DFT results

Calculations on the etch step (*NH)2(*O)Si(OH) + HF(g) + HF(g) → (*NH)2(*O)SiF + HF(g) + H2O(g) (HF replacing OH, with a second HF as the proton's relay) on a-Si2N2O with coverages of 1.7 nm⁻² for NH2, 3.4 nm⁻² for OH and 3.4 nm⁻² for NH (Si site with initial bond lengths Si-O 1.62, 1.66 Å and Si-N 1.70, 1.73 Å, breaking the 1.62 Å bond, 1.18 nm² cell) with HSE06-D3(BJ)//r²SCAN+rVV10 (remark: not checked against measurements; its edge-sharing tetrahedra may be unusually reactive; one patch of a glass that a learned potential made; one site of one small amorphous model; the surface is metastable, as it has a lower form) yield a reaction energy from separated reactants to separated products of -0.24 eV, a ΔE_rxn from isolated reactants to adsorbed products (before desorption) of -1.01 eV and an energy cost of releasing both volatile products from the surface into the gas phase of 0.77 eV. With RPBE//r²SCAN+rVV10, we obtain for the etch step *RuCl + *Cl → RuCl2(g) (the Ru is an adatom, and takes Cl from the terrace) on Ru(10-10) bearing 1.1 terrace Cl per nm² (simulation cell with a 0.92 nm² cross-section parallel to the surface) (remark: not checked against measurements; its electronic state is in doubt; r2SCAN+rVV10's magnetism here may be an artefact; the open-shell product is less sure) a ΔEr for forming the separated products of 4.67 eV, an E_des(product) of 4.31 eV and an E_des of the product from its lowest-energy adsorbed state found of 4.61 eV. With r²SCAN on r²SCAN+rVV10 geometries, we obtain for the reaction Si-Si + HCl → Si-Cl + H-Si of one molecule with one Si-Si bond in amorphous SiOₓ with x = 1.5 (modelled as Si44O66) (at one 2.33 Å bond picked as typical, with the attacked Si bonded to 3 O and 1 Si, and the leaving Si to 1 O and 3 Si at angles of 104°, 108° and 114° to the bond) (remark: the same calculation in r2SCAN+rVV10 missed its lab check on reaction energies; the glass is a bond-switching model) an E(product) − E(empty glass) − E(free molecule) of 0.40 eV. With HSE06-D3(BJ)//r²SCAN+rVV10, we obtain for the reaction Si2H5* → SiH2* + SiH3* (decomposition of an adsorbed fragment; the group's SiH3 moves to a surface Ge atom that is three or more bonds from its site, and its Si atom bonds to a surface Ge atom that is two bonds from its site) at the two atoms of one dimer (Ge-Si2H5 and Ge-H) on otherwise clean Ge(001)-2×1 (2.56 nm² cell) (remark: not checked against measurements; the reference surface relaxed to a lower form) an energy of reaction to the product, lowest-energy site found of -0.30 eV. Calculations on cyclo[C(CH3)(SiI)CHCHCHCH]* → (MeCp)* + SiI* on the Si-terminated HfSi(210) surface (axes b < c < a) with optB88-vdW//rev-vdW-DF2 (remark: not checked against measurements) yield a ΔrE for separately adsorbed species of -0.43 eV. Calculations on the reaction Al(N(CH3)2)3* + ZrCpCl3* → Al(N(CH3)2)3Cl* + ZrCpCl2* on Al-terminated D023-ZrAl3(110) with RPBE//rev-vdW-DF2 (remark: this method puts whole depositions too far uphill) yield a ΔrE for separately adsorbed species of -0.04 eV. Calculations on the reaction HfHCp(NH)* → HfH(Cp)* + NH* on Hf/N-terminated HfN(100) with optB88-vdW//rev-vdW-DF2 (remark: this method puts whole depositions too far uphill) yield a ΔrE for separately adsorbed species of 1.88 eV. Calculations on the bond-breaking step N2H4* → NH2NH* + hydrogen adatom on molybdenum (110) with a preadsorbed CH2CHCHCH2 density of 1.8 nm⁻² (1.12 nm² of surface per periodic cell) with optB88-vdW//rev-vdW-DF2 (remark: not checked against measurements; the layer has a lower arrangement that the search missed) yield a ΔrE for separately adsorbed species of -1.32 eV. With optB88-vdW//rev-vdW-DF2, we obtain for the reaction CHCOH* → CHCO* + H* on Rh(100) (remark: not checked against measurements) a ΔrE for separately adsorbed species of 0.12 eV. With rev-vdW-DF2, we obtain for the surface reaction CHCHCHCHCH* + O* ⟶ CHCHCCHCH* + OH* on the Ir(100) slab (remark: not checked against measurements) a ΔrE for separately adsorbed species of -0.88 eV. Calculations on CCHCHCHCCC* → CCHCHCHC* + C2* on Al/Ru-terminated RuAl(110) with RPBE//rev-vdW-DF2 (remark: not checked against measurements) yield a ΔrE for separately adsorbed species of -0.12 eV. Calculations on the reaction H2* + I* → HI* + H* on Al-terminated θ-CuAl2(001) precovered with 6.8 I per nm² (1.46 nm² of surface per periodic cell) with optB88-vdW//rev-vdW-DF2 (remark: not checked against measurements; the surface itself rearranges) yield a ΔrE for separately adsorbed species of 0.16 eV.